hybrid DFT (HSE06) predicts that Na2CrH2F8 [C2/m] has a calculated minimum direct energy gap of 3.40 eV. hybrid DFT (HSE06) predicts that As2InLaO8 [I-4] has a calculated minimum direct energy gap of 3.76 eV and a calculated band gap with SOC of 3.75 eV. DFT (r2SCAN) gives InMgO4Rh [P4122] a calculated minimum direct energy gap of 1.41 eV. hybrid DFT (HSE06) predicts that AgCl4K2 [P4/mmm] has a calculated minimum direct energy gap of 1.69 eV. hybrid DFT (HSE06) predicts that MnN4Pu2Sr [Cmcm] has a calculated minimum direct energy gap of 1.35 eV. DFT (r2SCAN) gives RbK2MnH6 [Fm-3m] a calculated minimum direct energy gap of 0.61 eV. hybrid DFT (HSE06) gives SrCaLaBiO6 [P-4n2] a calculated minimum direct energy gap of 4.07 eV, a calculated band gap with SOC of 4.10 eV and a calculated direct band gap with SOC of 4.10 eV. hybrid DFT (HSE06) predicts that ClGdHI [P-3m1] has a calculated minimum direct energy gap of 4.31 eV and a calculated band gap with SOC of 3.84 eV.